First-principles data

r²SCAN+rVV10 and r²SCAN predicts that YPS₄ (#2) has a strongest infrared line of 604 cm-1, a strongest infrared line's intensity of 469 km/mol, a total infrared intensity of 1942 km/mol and a highest polar longitudinal frequency of 633 cm-1.
r2SCAN predicts that Mg2GaVO6 (R3) has a strongest infrared line of 483 cm-1, a strongest infrared line's intensity of 2016 km/mol, a total infrared intensity of 9816 km/mol and a highest polar longitudinal frequency of 825 cm-1.
r²SCAN+rVV10 and r²SCAN predicts that ZnErRbTe₃ (#63) has a strongest infrared line of 106 cm-1, a strongest infrared line's intensity of 233 km/mol, a total infrared intensity of 776 km/mol and a highest polar longitudinal frequency of 198 cm-1.
r²SCAN+rVV10 and r²SCAN predicts that Ca₃AsCl₃ (#221) has a strongest infrared line of 186 cm-1, a strongest infrared line's intensity of 1226 km/mol, a total infrared intensity of 2068 km/mol and a highest polar longitudinal frequency of 304 cm-1.
r2SCAN gives AlIn₃P₄ (#215) a strongest infrared line of 395 cm-1, a strongest infrared line's intensity of 1617 km/mol, a total infrared intensity of 3362 km/mol and a highest polar longitudinal frequency of 419 cm-1.
r2SCAN gives VGaO₄ (#82) a strongest infrared line of 852 cm-1, a strongest infrared line's intensity of 3410 km/mol, a total infrared intensity of 5946 km/mol and a highest polar longitudinal frequency of 1010 cm-1.
r²SCAN+U and HSE06 predicts that Fe₂BaF₈ (#5) has a strongest infrared line of 497 cm-1, a strongest infrared line's intensity of 747 km/mol, a total infrared intensity of 3686 km/mol and a highest polar longitudinal frequency of 612 cm-1.
r²SCAN and HSE06 gives CuYF₆ (#148) a strongest infrared line of 485 cm-1, a strongest infrared line's intensity of 1134 km/mol, a total infrared intensity of 2724 km/mol and a highest polar longitudinal frequency of 616 cm-1.
PBEsol+U predicts that IrLi₄O₅ (#2) has a strongest infrared line of 346 cm-1, a strongest infrared line's intensity of 768 km/mol, a total infrared intensity of 7581 km/mol and a highest polar longitudinal frequency of 718 cm-1.
r²SCAN and HSE06 gives MnCo₂Se₄ (#227) a strongest infrared line of 231 cm-1, a strongest infrared line's intensity of 104 km/mol, a total infrared intensity of 212 km/mol and a highest polar longitudinal frequency of 286 cm-1.
r2SCAN predicts that Sr3CaSn4O12 (Pm) has a strongest infrared line of 618 cm-1, a strongest infrared line's intensity of 1710 km/mol, a total infrared intensity of 14752 km/mol and a highest polar longitudinal frequency of 745 cm-1.
r²SCAN+rVV10 and r²SCAN predicts that Ca₆N₂Te₃ (#167) has a strongest infrared line of 324 cm-1, a strongest infrared line's intensity of 2491 km/mol, a total infrared intensity of 7950 km/mol and a highest polar longitudinal frequency of 526 cm-1.